[DFT (LDA)] MgRuIrSn [#216] (remark: doubtful: it includes the strain energy of another functional's geometry): energy of formation = -0.24 eV per atom